Calculated properties

Mg3Au (P6_3/mmc, hexagonal), r2SCAN-relaxed structure by HSE => mean Fermi velocity v_F 11.0 ×10⁵ m/s
Zr5AlSn3 (P6_3/mcm, hexagonal), r2SCAN-relaxed structure by HSE => mean Fermi velocity v_F 4.02 ×10⁵ m/s
PdGa (P213), r2SCAN structure by LAK => mean Fermi velocity v_F 7.35 ×10⁵ m/s
Pt2CuAl (P4/mmm), r2SCAN structure by HSE => mean Fermi velocity v_F 9.45 ×10⁵ m/s
filled beta-Mn-type Mo3Pd2N, r2SCAN-relaxed structure by HSE => mean Fermi velocity v_F 2.87 ×10⁵ m/s
ScFeB4 (Pbam, orthorhombic), at the r2SCAN equilibrium geometry, lattice constants ordered c < a < b by LAK => mean Fermi velocity v_F 3.55 ×10⁵ m/s
ordered Mg0.75Hg0.25 (P6_3/mmc, hexagonal), r2SCAN-relaxed structure by HSE => mean Fermi velocity v_F 9.22 ×10⁵ m/s
B2 IrAl (Pm-3m), r2SCAN structure by r2SCAN + spin-orbit coupling => mean Fermi velocity v_F 8.18 ×10⁵ m/s